DFT results

[LDA on r2SCAN+rVV10 geometries] polar orthorhombic Pca2₁ HfO2 with an O vacancy at the 180° domain wall on (010), with the tetragonal pattern kept and the polar layers in register, at -1% biaxial strain across the polar axis, charge 0, defect at (0.25, 0.75, 0.25) of the non-polar parent's cell, 3-fold O site, one defect per 53 Å² of wall (remark: not checked against measurements): defect–wall interaction energy, with attraction counted as positive = 0.060 eV, absolute value of the defect energy difference between the two domains = 0.000 eV